Calculated properties

bare TiC(100) vs. a-HfO2, σ(OH) = 6.7 nm⁻², initial uptake of MoO2Cl2 with no inhibitor, precursor pressure at the surface 10 Pa
functional: transition-state theory on rev-vdW-DF2//r2SCAN+rVV10 (no better than guessing on published processes)
remark: this method missed its lab check on sticking probabilities; first steps on ideal surfaces, not a film's selectivity; one patch of a glass that a learned potential made; this approach missed its lab check on selectivity; uptake on TiC(100) may be too high
log10 of the uptake rate on TiC(100) over that on HfO2 (250 °C): 0.0
log10 of the uptake rate on TiC(100) over that on HfO2 (400 °C): 0.1